DFT results

- P substituting for Si at the Al(001)/Si(001) interface, 1.69×10¹⁴ atoms/cm²: DFT-r2SCAN (remark: the contact is strongly strained; the reference site may not be converged; a lone dopant may differ; an idealized interface; this method failed its lab check) interface segregation energy E_seg with respect to bulk Si -1.43 eV
- substitutional Sn on the Ga site at the Au(001)/GaAs(001) interface, 0.78×10¹⁴ atoms/cm²: DFT-r2SCAN (remark: the reference site may not be converged; an idealized interface; this method failed its lab check on Si and Ge) segregation energy E_seg from the GaAs interior -1.03 eV
- Sc-for-Al or Sc-for-Ga substitution at the heterointerface of AlAs on (001)-oriented GaAs, 1.56×10¹⁴ atoms/cm²: DFT-r2SCAN segregation energy E_seg from the GaAs interior -0.12 eV, segregation energy E_seg from the AlAs interior 0.04 eV, partitioning energy (bulk AlAs minus bulk GaAs) -0.16 eV, band offset shift (AlAs − GaAs) 0.05 eV
- Tl in place of Ge or Si at the interface of Ge on Si(110), 1.59×10¹⁴ per cm²: DFT-r2SCAN interface segregation energy E_seg with respect to bulk Si -0.31 eV, interface segregation energy E_seg with respect to bulk Ge 0.04 eV, impurity energy in bulk germanium relative to bulk silicon -0.35 eV
- W_Ti at the Ti5Si3(0001)/Si(111) interface, 1.95×10¹⁴ atoms/cm²: DFT-HSE06 (remark: the contact is strongly strained; an idealized interface; the same calculation in r2SCAN failed its lab check) segregation energy E_seg from the Ti5Si3 interior 0.13 eV
- Ge-doped ZrSi2(010)/Si(001) interface (Ge on Si site), 1.69×10¹⁴ atoms/cm²: DFT-r2SCAN (remark: the contact is strongly strained; an idealized interface; this method failed its lab check) interface segregation energy E_seg with respect to bulk Si -0.04 eV, segregation energy E_seg from the ZrSi2 interior 0.05 eV, impurity energy in bulk ZrSi2 relative to bulk silicon -0.10 eV
- Ge replacing Al, Ga or In at the interface of In0.5Al0.5As grown on (001) In0.5Ga0.5As, 1.44×10¹⁴ atoms/cm²: DFT-HSE06 segregation energy E_seg from the In0.5Ga0.5As interior 0.01 eV, segregation energy E_seg from the In0.5Al0.5As interior -0.08 eV, partitioning energy (bulk In0.5Al0.5As minus bulk In0.5Ga0.5As) 0.08 eV
- Ni_Mo at the MoSi2(110)/Si(001) interface, 0.56×10¹⁴ atoms/cm²: DFT-r2SCAN (remark: another sort of site lies lower; an idealized interface; this method failed its lab check) segregation energy E_seg from the MoSi2 interior -1.30 eV, change in n-type Schottky barrier height (doped − undoped) 0.04 eV
- interstitial Cu at the In0.25Ga0.75N/GaN(0001) interface, 0.95×10¹⁴ atoms/cm²: DFT-r2SCAN segregation energy E_seg from the GaN interior -0.38 eV, segregation energy E_seg from the In0.25Ga0.75N interior -0.01 eV
- Cl interstitial at the interface between Ge and the Si(001) substrate, 1.69×10¹⁴ atoms/cm²: DFT-r2SCAN (remark: another sort of site lies lower) interface segregation energy E_seg with respect to bulk Si -0.04 eV
- bismuth replacing silicon at the interface between NiSi2(001) and Si(001), 1.69×10¹⁴ atoms/cm²: DFT-r2SCAN (remark: an idealized interface; this method failed its lab check) interface segregation energy E_seg with respect to bulk Si -0.14 eV, segregation energy E_seg from the NiSi2 interior -1.62 eV, impurity energy in bulk NiSi2 relative to bulk silicon 1.48 eV
- Ti5Si3(0001) contact on Si0.5Ge0.5(111) with Sn at the Ge or Si site of the interface, 1.88×10¹⁴ atoms/cm²: DFT-HSE06 (remark: another sort of site lies lower; the contact is strongly strained; an idealized interface; the same calculation in r2SCAN failed its lab check) segregation energy E_seg from the Si0.5Ge0.5 interior -0.67 eV, segregation energy E_seg from the Ti5Si3 interior -0.86 eV, partitioning energy (bulk Ti5Si3 minus bulk Si0.5Ge0.5) 0.20 eV